First-principles data

Crystal & Case & Method & Shortest bond from adsorbate C to surface Ir [Å] & Longest C-C bond length within the adsorbate [Å] \\
\hline
chd adsorbed on Ir(111) precovered with 1.9 (EtCp) per nm² & 1.61 nm² cell, chd: 1,3-cyclohexadiene & rev-vdW-DF2 & 2.13 & 1.53 \\